W$_7$MoSe$_{16}$ [P$\bar{6}$m2, #187]
functional: r2SCAN+rVV10
net spin moment: 0.00 Bohr magnetons per atom

Co$_3$Pt$_4$ [R$\bar{3}$m, #166]
functional: r²SCAN
net spin moment: 0.00 Bohr magnetons per atom

Ca$_{11}$ThC$_{24}$ [Pm, #6]
functional: r2SCANh
net spin moment: 0.00 Bohr magnetons per atom

Co21AuAl17Te2 [I4mm]
functional: r²SCAN
remark: the magnetic order is undecided
net spin moment: 0.21 Bohr magnetons per atom

KAlSi [P6$_3$/mmc, #194]
functional: r²SCAN
net spin moment: 0.00 Bohr magnetons per atom

Au2Cd [Cmcm]
functional: r²SCAN
net spin moment: 0.00 Bohr magnetons per atom

Sc4ZrN5 [P63/mmc]
functional: r²SCAN
net spin moment: 0.00 Bohr magnetons per atom

BiSb3S6 [Pmc21]
functional: r2SCAN+rVV10
net spin moment: 0.00 Bohr magnetons per atom

Hf$_4$Os$_7$Ge$_6$ [Im$\bar{3}$m, #229]
functional: r²SCAN
net spin moment: 0.00 Bohr magnetons per atom

Hf$_4$MoC$_5$ [C2/m, #12]
functional: r²SCAN
net spin moment: 0.00 Bohr magnetons per atom

FeNiSb6 [C2/m]
functional: r²SCAN
net spin moment: 0.00 Bohr magnetons per atom

LHO [P2$_1$, #4]
functional: r²SCAN
net spin moment: 0.00 Bohr magnetons per atom